With r²SCAN, we obtain for the (110) face of intermetallic SrBi3 (Pm-3m) (remark: perhaps lowered by a distortion) an E_surf of 0.4 J/m^2.
With GGA-PBEsol, we obtain for Sn5Te6 (C2/m) (temperature: 300) (remark: without scattering by electrons; metallic, and in good metals electrons carry most of the heat; the lattice part leaves out scattering by electrons, so may be too high) a lattice thermal conductivity along the most conductive direction at 300 K from the Boltzmann transport equation with PBEsol of 2.10 W/m-K, an average lattice thermal conductivity of the isotopically pure crystal at 300 K (BTE, PBEsol) of 1.50 W/m-K, a PBEsol lattice thermal conductivity κ_a at T = 300 K from the Peierls–Boltzmann equation of 1.71 W/m-K, a κ_ph,b (300 K, PBEsol BTE) of 1.27 W/m-K and a κ_lat,c (300 K, BTE, PBEsol) of 1.81 W/m-K.
With r2SCAN+rVV10, from the Fermi surface, we obtain for Ge4SbTe5 (Immm) a mean plasma frequency of 4.32 eV.
Calculations on KSn2 (P63/mmc) with r²SCAN yield a calculated density of 4.92 g/cm3, an energy above the convex hull of competing phases of 49 meV per atom, a cohesive energy per atom of 2.67 eV atom⁻¹ and a DOS at E_F of 0.39 per eV per atom.
With the bands' velocities (r2SCAN, with PBEsol's spin-orbit correction), we obtain for Ir5Pt (P4/mmm) an unscreened plasma frequency ω_p from the r²SCAN functional of 7.58 eV.
Calculations on the (2-1-13) surface of Nb8Fe (R-3) with r2SCAN+rVV10 yield a work function of 4.6 eV.
Calculations on intermetallic BaPd4Ag8 (I4/mmm) with r²SCAN yield an intermediate principal plasma energy normalized to the largest of 1, a flat-surface solar absorptance of 37 %, a daylight transmittance at a film thickness of 10 nm of 38 %, a negative of the ratio of the real to the imaginary part of the permittivity at 633 nm of 0.49, an optical reflectance for 633 nm light of 57 % and a ΔR between polarizations at 633 nm of 3 points.
With PBEsol, harmonic, we obtain for strontium silver antimonide (SrAg4Sb2) (R-3m) a minimum PBEsol ω_opt at Γ (< 0 if imaginary) of 43 cm⁻¹, a highest Γ-point phonon frequency without LO-TO splitting (PBEsol) of 151 cm⁻¹, a lowest cell-doubling zone-boundary phonon frequency from PBEsol (imaginary frequencies given as negative) of -16 cm⁻¹, a most negative phonon frequency (PBEsol, 0 if no imaginary modes) of -16 cm⁻¹ and a highest phonon frequency calculated with PBEsol of 166 cm⁻¹.